Calculations on Co on Sc sites at the coincidence-matched interface of bilayer graphene with Al₃Sc(111) (lowest-energy site, 1 solute per 0.87 nm², 3:16 surface-cell match, 30° rotation, graphene strained 1.8% and 1.8%) with r²SCAN+rVV10 (remark: an idealized interface, with no sites tried inside the graphene) yield a minimum Co-Al distance from the solute of 2.48 Å, a Bader charge of the Co solute of -1.39 e, a local magnetic moment of the Co solute from Hirshfeld analysis of 1.32 μB and a volume of the Voronoi polyhedron around the Co solute of 18.4 Å³.